We ran DFT (r2SCAN) on wurtzite GaN with P on 2.08% of the anion sites (stress-free, Ga48PN47 cell) (remark: not checked against measurements) and found that its piezoelectric coupling coefficient kt^2 is 1.2 %.

We ran DFT (r2SCAN) on In-La co-doped wurtzite AlN with 16.7% In and 16.7% La on the cation sites (zero stress, one Al32In8La8N48 special quasirandom structure (SQS)) (remark: the same calculation in r2SCAN+rVV10 missed its lab check) and found that its piezoelectric coupling coefficient kt^2 is 3.9 %.

We ran r2SCAN+rVV10 on Mg-W co-doped wurtzite GaN with 12.5% Mg and 4.17% W on the cation sites (zero stress, one Ga40Mg6W2N48 special quasirandom structure (SQS)) (remark: not checked against measurements) and found that its piezoelectric coupling coefficient kt^2 is 2.6 %.

We ran DFT (LDA) on Ca-Zr co-doped wurtzite GaN with 16.7% Ca and 16.7% Zr on the cation sites ((0001) epitaxial film, 0% biaxial strain, alloy modeled by one Ga32Ca8Zr8N48 SQS) (remark: not checked against measurements) and found that its piezoelectric coupling coefficient kt^2 is 8.7 %.

When B4 Al0.67Sc0.33N with 8.33% As occupancy of the anion site (zero stress, one Al32Sc16N44As4 special quasirandom structure (SQS)) is calculated with DFT (r2SCAN) (remark: the same calculation in r2SCAN+rVV10 missed its lab check), the piezoelectric coupling coefficient kt^2 is 7.8 %.

When B4 GaN with 8.33% P occupancy of the anion site (Ga48P4N44 supercell, cell shape and volume relaxed to zero stress) is calculated with DFT (r2SCAN) (remark: not checked against measurements), the piezoelectric coupling coefficient kt^2 is 1.1 %.